DFT results

Within HISS+SOC, orthorhombic intermetallic Au3Cu5 (Cmmm) (-1.2% biaxial strain in the (001) plane) is found to have a computed band gap of 0.0 eV.
As measured, SbSBr (Pnma) has an optical gap of 2.2 eV (approximate, light absorption). Within HSE06+D3, monoclinic SbSBr (C2/m) is found to have a computed smallest direct gap of 2.329 eV.
Ge4Te4SSe3 (Cm) was studied in TM, where its density of states within about 0.4 eV of the Fermi level equals 0.411 states/eV per atom.
monoclinic MnCu2GeSe3Te (Cm) was studied in DFT-r2SCAN, where its lowest optical phonon at the zone centre (negative if imaginary) equals 52.40 cm⁻¹.
Within DFT-PBEsol, AgY2AsTe2 (I-4m2) (on the lattice of AgIn2AsTe2) (remark: without LO-TO splitting) is found to have a top optical phonon of 231 cm⁻¹.
Within rev-vdW-DF2, tetragonal intermetallic CoGa2 (P4/mmm) is found to have an elastic constant C13 of 79.99 GPa, an elastic constant C33 of 280.9 GPa, an elastic constant C44 of 59.31 GPa, a Poisson's ratio (Hill average) of 0.276, a longitudinal speed of sound in a polycrystal of 5.356 km/s and a transverse speed of sound in a polycrystal of 2.979 km/s.
cubic TaAlPbSrO6 (F-43m) was studied in DFT-r2SCAN (remark: doubtful: the cell and its end members may not have kept one structure), where its energy of mixing from Sr2AlTaO6 and Pb2AlTaO6 in the Fm-3m structure equals -0.366 meV/atom.
orthorhombic intermetallic MoW2Co (Ama2) was studied in PBEsol+SOC, where its density of states within about 0.4 eV of the Fermi level equals 1.117 states/eV per atom, its largest spin moment on one atom equals 0.925 μB and its largest orbital moment on one atom, in size equals 0.126 μB.
Within DFT-PBEsol, MgNbCu4 (F-43m) is found to have a density of states within about 0.2 eV of the Fermi level of 0.816 states/eV per atom, a shear modulus (Hill average) of 64.59 GPa, a Young's modulus (Hill average) of 168.9 GPa, an elastic constant C11 of 212.7 GPa, an elastic constant C12 of 112.9 GPa and an elastic constant C44 of 76.78 GPa.
Within HISS, SrRuO4F (C2/m) is found to have a largest spin moment on one atom of 0.458 μB.
Within DFT-PBEsol, cubic intermetallic PtNi7 (Fm-3m) is found to have a net moment of 0.6 μB per atom.
Within AM05, tetragonal intermetallic Ta2Cu (I4/mmm) (remark: without LO-TO splitting) is found to have a top optical phonon of 207 cm⁻¹.
Within BEEF-vdW, BeCd3Te3Se (R3m) is found to have a mean electron mass of 0.09 electron masses.
Experimentally, AgI (P63mc) has a refractive index of 2.22 (printed as n_e). Experimentally, AgI (iodyrite, P63mc) has a size of the birefringence of 0.01 (single crystal, at 589 nm). Experimentally, AgI (phase not stated) has an electronic permittivity of 4.85 (square of refractive index, labelled sodium D line). cubic AgI (silver iodide) (Fm-3m) was studied in DFT-r2SCAN, where its mean electronic relative permittivity equals 6.459, its long-wavelength refractive index (mean over directions) equals 2.541 and its birefringence (extraordinary less ordinary index) equals 0.000.
tetragonal intermetallic TaVPd2 (P4mm) was studied in DFT-HSE06, where its density of states within about 0.2 eV of the Fermi level equals 0.656 states/eV per atom and its mean Fermi velocity equals 3.583 10⁵ m/s.
cubic TaRu3B (tantalum ruthenium boride) (Pm-3m) was studied in PBEsol+DMFT, where its largest lasting moment of a d shell in the paramagnet equals 0.062 μB, its largest instantaneous moment of a d shell equals 1.497 μB and its mass enhancement of the quasiparticles equals 1.168.